P4mm BaTiO3(001) ferroelectric capacitor with SrO-terminated SrRuO3(001) top and bottom electrodes in short circuit, thickness 21 cation planes, terminated by TiO2, SrRuO3 in the cubic perovskite structure strained to match the ferroelectric, abrupt junctions, single-domain state by LDA on r²SCAN+rVV10 geometries (remark: the same calculation in HSE06 missed its lab check; a band edge may be pinned at the Fermi level) → electron barrier Φ_e at the interface with negative bound polarization charge 0.85 eV, electron barrier Φ_e at the interface with positive bound polarization charge 0.08 eV, p-type Schottky barrier with polarisation pointing away from the interface 0.91 eV, p-type SBH (polarization into the interface) 1.68 eV
ferroelectric Pca2_1 Hf0.5Zr0.5O2(001) film sandwiched between Mo(110) electrodes under short-circuit conditions, 8 cation planes thick, ordered alloy, bcc Mo strained to fit the film, abrupt single-domain model, polarization counted from cubic fluorite, with 1/6 O removed for each outermost cation at its top interface, polarized toward the top interface by LDA on r²SCAN+rVV10 geometries (remark: the same calculation in HSE06 missed its lab check) → electron barrier Φ_e at the interface with negative bound polarization charge 1.35 eV, electron barrier Φ_e at the interface with positive bound polarization charge 1.21 eV, p-type Schottky barrier with polarisation pointing away from the interface 2.65 eV, p-type SBH (polarization into the interface) 2.78 eV